{"compound": "Sn2Pb9Si", "space_group": "P3m1", "method": "HISS", "density of states N(E) averaged over approximately E_F ± 0.4 eV [states/eV per atom]": 0.168}
{"compound": "rhombohedral ordered In0.8Ga0.2As0.2Sb0.8", "space_group": "R3m, No. 160", "method": "optB88-vdW", "density of states N(E) averaged over approximately E_F ± 0.2 eV [states/eV per atom]": 0.046}
{"compound": "Na3WO3F3", "space_group": "R3", "method": "r²SCAN+D3(BJ)", "ΔE_f [eV per atom]": -2.74}
{"compound": "orthorhombic PbNa2I4", "space_group": "Cmmm, No. 65", "system": "ε_biax = -1.2% in the (001) plane", "method": "PBEsol", "strain energy E_s [meV/atom]": 0.736, "half-trace of the in-plane stress tensor (compression negative) [GPa]": -0.269}
{"compound": "tetragonal PtS", "system": "ε_biax = -4.5% in the (100) plane", "method": "M11", "theoretical E_gap [eV]": 6.03, "measured": "unstrained PtS (P42/mmc): band gap 0.64 eV (thermal gap)"}
{"compound": "trigonal Mn2Ni3Co", "space_group": "P3m1, No. 156", "method": "TASK", "density of states N(E) averaged over approximately E_F ± 0.2 eV [states/eV per atom]": 1.092, "spin polarization near the Fermi level [%]": -74.42, "maximum atom-resolved spin moment [Bohr magnetons]": 3.580}
{"compound": "orthorhombic AgAu", "space_group": "Pmmn, No. 59", "method": "AM05", "ΔE_f [eV per atom]": -0.04, "measured": "Ag0.5Au0.5 (alloy, Fm-3m): formation enthalpy -0.95 kcal/mol (solid solution)"}
{"compound": "tetragonal ordered In0.25Al0.75P0.5As0.5", "space_group": "P-4m2, No. 115", "system": "+2% uniaxial deformation along [110]", "method": "DD-RSH-CAM", "theoretical E_gap [eV]": 1.98}
{"compound": "tetragonal AgK2F5", "space_group": "P4/mmm, No. 123", "method": "LDA", "elastic constant C33 [GPa]": 97.57, "elastic constant C44 [GPa]": 3.83, "highest Γ-point phonon frequency of the simulation cell [1/cm]": 592.3, "Poisson's ratio ν_H in the Hill approximation": 0.373, "longitudinal wave velocity of the polycrystalline aggregate [km s⁻¹]": 3.511, "transverse sound velocity v_t of the polycrystalline aggregate [km s⁻¹]": 1.579}
{"compound": "Cs2Rb2AuBr3", "space_group": "Cmmm", "method": "optB88-vdW", "theoretical E_gap [eV]": 3.37}
{"compound": "NaBeSb", "space_group": "P4/nmm", "system": "on the lattice of NaBeAs", "method": "r2SCAN", "theoretical direct band gap [eV]": 0.920}
{"compound": "rhombohedral AsGa3N4", "space_group": "R3m, No. 160", "system": "in the unit cell of InGa3N4", "method": "r2SCAN", "average nearest-neighbor distance [Å]": 1.970, "average distance from the As site to its 4 nearest neighbors [Å]": 2.160}